First-principles data

rev-vdW-DF2 gives the surface reaction NH3(ad) → NH2(ad) + H(ad) on ethylbenzene-modified Mo(110) (1.1 molecules nm⁻²) (1.75 nm² cell, PhEt: ethylbenzene) a TS N···H distance (bond cleavage) of 1.33 Å, a modulus of the imaginary harmonic frequency of the transition structure on a rigid slab of 1298 1/cm, a q_Bader(ads) at the TS of -0.34 e and a ZPE correction to the forward barrier of -0.18 eV. rev-vdW-DF2 gives Ta(NH2)Cl* isomerization to Ta(HCl)(NH)* on ε-TaN(10-11) (N termination) a TS N···H distance (bond cleavage) of 2.11 Å, a d_TS(Cl-H), forming bond of 1.33 Å, a modulus of the imaginary harmonic frequency of the transition structure on a rigid slab of 424 1/cm, a q_Bader(ads) at the TS of 0.46 e and a ZPE correction to the forward barrier of -0.19 eV. rev-vdW-DF2 gives *Ti(NH3)I3 → *Ti(NH2)I3 + *H on the N/Ti-terminated TiN(100) facet a TS N···H distance (bond cleavage) of 1.37 Å, a modulus of the imaginary harmonic frequency of the transition structure on a rigid slab of 1413 1/cm, a q_Bader(ads) at the TS of -0.36 e and a ZPE correction to the forward barrier of -0.13 eV. rev-vdW-DF2 gives the reaction Mo((CH3)3CN)2(N(CH3)2)2(NH2)* → Mo((CH3)3CN)2(HN(CH3)2)(N(CH3)2)(NH)* on Mo/N-terminated β-Mo2N(001) (remark: the program warned about an electronic state; a much lower path may exist) a TS N···H distance (bond cleavage) of 1.25 Å, a d_TS(N-H), forming bond of 1.34 Å, a modulus of the imaginary harmonic frequency of the transition structure on a rigid slab of 1273 1/cm, a q_Bader(ads) at the TS of -0.99 e and a ZPE correction to the forward barrier of -0.13 eV. rev-vdW-DF2 gives NH3* → NH2* + H* on Ru(0001) a TS N···H distance (bond cleavage) of 1.42 Å, a modulus of the imaginary harmonic frequency of the transition structure on a rigid slab of 1206 1/cm, a q_Bader(ads) at the TS of -0.11 e and a ZPE correction to the forward barrier of -0.18 eV. rev-vdW-DF2 predicts that the reaction HMe-amd* → Me-amd* + H* on Si-terminated CoSi2(111) (HMe-amd: N,N'-dimethylacetamidine, Me-amd: N,N'-dimethylacetamidinate) has a TS N···H distance (bond cleavage) of 1.47 Å, a modulus of the imaginary harmonic frequency of the transition structure on a rigid slab of 948 1/cm, a q_Bader(ads) at the TS of -0.46 e and a ZPE correction to the forward barrier of -0.22 eV.